1. zinc telluride (ZnTe), O_i defect, at the global minimum of its migration energy profile: hybrid DFT (HSE06) (remark: not checked against measurements) isotropic elastic dipole in charge state -2 with the Fermi level at the VBM (positive for lattice expansion) 3.1 eV
2. In-Ga-Zn oxide (amorphous, 1:1:2 metal atomic ratio), O atom (neighbours Ga at 1.87 Å (which has 4 O), Zn at 2.00 Å (4 O), In at 2.04 Å (4 O); 2.48 Å from the defect) at an O vacancy (charge +2; the missing O was bonded to 1 In, 1 Ga and 1 Zn; nearest metals In at 2.2 Å, Ga at 2.3 Å, Zn at 2.4 Å, Zn at 3.2 Å and Zn at 3.3 Å): r2SCAN with a full core hole (remark: such values missed their lab check; a learned potential made the glass) O K-edge XANES onset shift (same atom, with defect minus without) -1.32 eV, change in oxygen K-edge X-ray absorption centroid energy from that of the same atom without the defect -0.25 eV
3. WOCl4* → WCl4* + O* on I-precovered, Si-terminated tetragonal WSi2(112) (5.6 I/nm²), slab cell with a surface area of 1.24 nm²: RPBE//rev-vdW-DF2 (remark: the layer has a lower arrangement that the search missed; the barrier may be too high, as the path starts above the reactants' lowest state; the surface itself rearranges; the layer rearranges into a higher form than its reference, and a lower one may exist; may include a further rebuilding of the surface; the clean surface was searched harder than the layer; it binds differently on the clean surface) difference in gas-referenced transition-state energy between the covered and clean surfaces (covered − clean) 1.80 eV
4. monoclinic hafnium oxide [P2_1/c], V_O-Ca_Hf pair, charge +1, spin 1/2, on the O site with 3 Hf at a mean 2.08 Å, about C1 symmetry, nucleus: O with 3 Hf at 2.04 to 2.19 Å, 2.54 Å from the atom with the most spin: r2SCAN on HSE06 geometries (remark: this charge is never the stable one; in a test radical the isotropic part was over 25% off the all-electron value) isotropic hyperfine interaction with the oxygen-17 nucleus -22.8 MHz, A_dip(¹⁷O) (A∥ = A_iso + 2A_dip) -18.9 MHz
5. bare Si0.5Ge0.5(100)-p(2×2) with asymmetric dimers, one impact of a neutral 25 eV Ar atom, normal incidence, aimed 0.1 Å from the middle of the widest gap between the top atoms, path passing 0.51 Å from Ge 2.9 Å below the top and 1.52 Å from Ge 4.3 Å below the top, slab at 0 K: RPBE on r2SCAN geometries (remark: not checked against measurements; one trajectory, not a mean; too near zero to tell its sign) E_final − E_initial (relaxed slab + outgoing species at rest vs. untouched slab + free projectile) 0.10 eV
6. ScAl7N8 [Cm], Re on Al's site, an ordered alloy, on the 2a site with 4 N neighbours at a mean 1.91 Å: hybrid DFT (HSE06) (remark: spin-orbit coupling matters here, and is left out; less sure for a partly filled d or f shell; the host's gap may be too narrow) (0/1-) thermodynamic transition level above the valence band edge 3.97 eV, (0/1-) thermodynamic transition level below the conduction band edge 1.38 eV, (1-/2-) thermodynamic transition level above the valence band edge 4.66 eV, (1-/2-) thermodynamic transition level below the conduction band edge 0.68 eV
7. dissociation of adsorbed H2 into 2 adsorbed H on Rh(211) precovered with 2.2 hexafluoroacetylacetonate per nm², 1.78 nm² cell, hfac: hexafluoroacetylacetonate: harmonic transition-state theory on optB88-vdW//rev-vdW-DF2 (remark: the same calculation in rev-vdW-DF2 missed its lab check on clean surfaces' barriers; the layer rearranges into a lower form than its reference; the search may have missed a lower arrangement of the layer) 300 °C reverse rate constant per site at unit coverages, log10(k/s⁻¹) 8.0
8. amorphous InGaZnO4 surface model (OH coverage = 6.9 nm⁻²), band of the torsion of CH3 bonded to C (mixed with the skeletal bend at N bonded to two C and Si; one mode per cell) at the reacting site before the step O-H* + O-SiH2(NEt2)* → (O)2SiH2* + HNEt2 (earlier: SiH2(NEt2)2 binds at O-H and loses NEt2 as HNEt2), 1.2 nm² per periodic cell: DFT-PBEsol (remark: not checked against measurements; one small patch, and a learned potential made the glass) surface-normal component of the infrared intensity per cell 0.1 km/mol
9. acid-mediated (H3O⁺) hydrolytic rupture of the Ge–O bond in the oxidized-SiGe model compound Ge(OH)3-OSiH3 in water, 1 extra explicit H2O, 1 M etchant, associative mechanism: B3LYP-D4/C-PCM (remark: this method missed its lab check; with so few waters the barrier may be far off) free energy rise between the two structures that determine the ωB97M-V barrier (25 °C) 58.7 kJ/mol
10. reaction Al(CH3CH(CH2)CH3)(iPr-amd)* → Al(CH3CH(CH2)CH3)* + iPr-amd* on Al/Cu-terminated η2-CuAl(001) (axes b < c < a), iPr-amd: N,N'-diisopropylacetamidinate: RPBE//rev-vdW-DF2 activation energy from the adsorbed reactant 0.60 eV
11. bare NiAl(110), ordered monolayer of the alkyne C10H18 (R-C≡CH → RCC* + ½ H2, R = octyl): optB88-vdW on rev-vdW-DF2 geometries (remark: this kind of calculation missed its lab check) optimal packing density in terms of energy per molecule, comparing 3.46 and 4.33 4.33 molecules/nm²
12. amorphous ternary oxide containing indium and gallium in a mole ratio of 1 to 2, O atom (bonded to 3 In and 1 Ga; to 2 In and 1 Ga without the defect; 2.84 Å from the defect) at an O vacancy with one H 3.6 Å away (charge -1; as H on metal; the missing O was bonded to 1 In and 2 Ga; the metals nearest to the vacant site are In at 1.5 Å, Ga at 1.7 Å, In at 2.5 Å, Ga at 3.0 Å and Ga at 3.3 Å): DFT (r2SCAN) (remark: not checked against measurements; a learned potential made the glass; metals trap two of the electrons, and in HSE06 such forms are almost never as stable as charge +1; without the cell's charged background, about 0.2 eV higher per unit of positive charge; with the core hole its sign may differ) initial-state O 1s core-level binding energy shift relative to the O average in the defect-free film -0.29 eV, initial-state O 1s core-level shift (CLS) from the same atom's binding energy in the pristine structure -0.24 eV
13. gallium nitride (GaN), S_N-Cd_Ga pair, charge +1, spin 1/2, about C1 symmetry, nucleus: Cd with 3 N at 2.10 to 2.21 Å and 1 S at 2.40 Å, part of the defect, 2.21 Å from the atom with the most spin: PBEsol on HSE06 geometries local spin population from Voronoi analysis 0.028 electrons
14. Pd2Al3 [P-3m1], D5₁₃ structure, uniaxial tension along [2-1-10], all other stress components relaxed: DFT (r2SCAN) (remark: past the first instability in r2SCAN) true tensile stress at 15% strain 19.8 GPa, true tensile stress at 17.5% strain 20.9 GPa, true tensile stress at 20% strain 21.3 GPa, true tensile stress at 22.5% strain 21.3 GPa, true tensile stress at 25% strain 21.0 GPa, true tensile stress at 27.5% strain 20.5 GPa
15. diamond-cubic Ge [Fd-3m], Pd on Ge's site, net spin 0 μB at charge 0 and 1 μB at charge -1: HISS (remark: the spin is unsure; other motions may carry the capture; the carrier changes its orbital on the way; such barriers missed their lab check, and real ones can be far lower) Marcus barrier for valence-band hole capture by the -1 charge state 0.26 eV
16. β-Si3N4 [P63/m], Hf on Si's site next to Si on N's site, charge -2, spin 1/2, on the N site with 3 Si at a mean 1.74 Å, about C1 symmetry: PBEsol on HSE06 geometries total hafnium spin population 0.17 electrons, total nitrogen spin population 0.29 electrons, total silicon spin population 0.54 electrons